cubic Ca6ZrS8 [Fm-3m, No. 225] / r²SCAN / F_vib(50 K) 38 meV/atom / F_vib(100 K) 36 meV/atom / F_vib(200 K) 22 meV/atom / F_vib(298 K) -3 meV/atom / F_vib(600 K) -119 meV/atom / F_vib(1000 K) -332 meV/atom
tetragonal TaVO4 [I41md, No. 109] / r²SCAN+U / F_vib(50 K) 70 meV/atom / F_vib(100 K) 68 meV/atom / F_vib(200 K) 61 meV/atom / F_vib(298 K) 46 meV/atom / F_vib(600 K) -35 meV/atom / F_vib(1000 K) -198 meV/atom
auricupride (Cu3Au) / r²SCAN / F_vib(50 K) 26 meV/atom / F_vib(100 K) 21 meV/atom / F_vib(200 K) 0.0 meV/atom / F_vib(298 K) -33 meV/atom / F_vib(600 K) -178 meV/atom / F_vib(1000 K) -429 meV/atom
B1 GaN / r²SCAN / F_vib(50 K) 62 meV/atom / F_vib(100 K) 61 meV/atom / F_vib(200 K) 53 meV/atom / F_vib(298 K) 36 meV/atom / F_vib(600 K) -50 meV/atom / F_vib(1000 K) -222 meV/atom
wollastonite (CaSiO3) [P-1, No. 2] / r²SCAN / F_vib(50 K) 85 meV/atom / F_vib(100 K) 84 meV/atom / F_vib(200 K) 77 meV/atom / F_vib(298 K) 63 meV/atom / F_vib(600 K) -11 meV/atom / F_vib(1000 K) -162 meV/atom
orthorhombic LaGaO3 / r²SCAN / F_vib(50 K) 58 meV/atom / F_vib(100 K) 56 meV/atom / F_vib(200 K) 46 meV/atom / F_vib(298 K) 28 meV/atom / F_vib(600 K) -66 meV/atom / F_vib(1000 K) -247 meV/atom
gamma-Y2Si2O7 / r²SCAN / F_vib(50 K) 84 meV/atom / F_vib(100 K) 83 meV/atom / F_vib(200 K) 75 meV/atom / F_vib(298 K) 61 meV/atom / F_vib(600 K) -14 meV/atom / F_vib(1000 K) -167 meV/atom
CdInPSe [R3m] / r²SCAN+rVV10 / F_vib(50 K) 29 meV/atom / F_vib(100 K) 24 meV/atom / F_vib(200 K) 1 meV/atom / F_vib(298 K) -33 meV/atom / F_vib(600 K) -179 meV/atom / F_vib(1000 K) -432 meV/atom
orthorhombic SiP [Cmc21] / r²SCAN+rVV10 / F_vib(50 K) 60 meV/atom / F_vib(100 K) 59 meV/atom / F_vib(200 K) 49 meV/atom / F_vib(298 K) 32 meV/atom / F_vib(600 K) -57 meV/atom / F_vib(1000 K) -232 meV/atom
cubic CuAlCr4Se8 [F-43m, No. 216] / r²SCAN / F_vib(50 K) 34 meV/atom / F_vib(100 K) 31 meV/atom / F_vib(200 K) 15 meV/atom / F_vib(298 K) -12 meV/atom / F_vib(600 K) -138 meV/atom / F_vib(1000 K) -364 meV/atom
orthorhombic Mg3CrN4 [Pmn21, No. 31] / r²SCAN / F_vib(50 K) 82 meV/atom / F_vib(100 K) 81 meV/atom / F_vib(200 K) 76 meV/atom / F_vib(298 K) 64 meV/atom / F_vib(600 K) -4 meV/atom / F_vib(1000 K) -149 meV/atom
cubic TiMnIrSi [F-43m, No. 216] / r²SCAN / F_vib(50 K) 47 meV/atom / F_vib(100 K) 45 meV/atom / F_vib(200 K) 34 meV/atom / F_vib(298 K) 14 meV/atom / F_vib(600 K) -88 meV/atom / F_vib(1000 K) -281 meV/atom
monoclinic Ba2Cu3VS6 [C2/c, No. 15] / r²SCAN / F_vib(50 K) 33 meV/atom / F_vib(100 K) 28 meV/atom / F_vib(200 K) 6 meV/atom / F_vib(298 K) -26 meV/atom / F_vib(600 K) -167 meV/atom / F_vib(1000 K) -413 meV/atom
tetragonal Ti3Ni4Bi4 [I-42m, No. 121] / r²SCAN / F_vib(50 K) 31 meV/atom / F_vib(100 K) 27 meV/atom / F_vib(200 K) 8 meV/atom / F_vib(298 K) -21 meV/atom / F_vib(600 K) -155 meV/atom / F_vib(1000 K) -393 meV/atom
monoclinic Ba2RuOF6 [Cc, No. 9] / r²SCAN / F_vib(50 K) 46 meV/atom / F_vib(100 K) 43 meV/atom / F_vib(200 K) 28 meV/atom / F_vib(298 K) 4 meV/atom / F_vib(600 K) -111 meV/atom / F_vib(1000 K) -321 meV/atom
trigonal Mn2PdO6 [P-31m, No. 162] / r²SCAN+U+rVV10 / F_vib(50 K) 81 meV/atom / F_vib(100 K) 80 meV/atom / F_vib(200 K) 74 meV/atom / F_vib(298 K) 63 meV/atom / F_vib(600 K) -4 meV/atom / F_vib(1000 K) -148 meV/atom